Calculated properties

Formula & Space group & Functional & Electron effective mass [m_0] \\
\hline
GeI3 & R-3 & DFT-LDA & 0.71 \\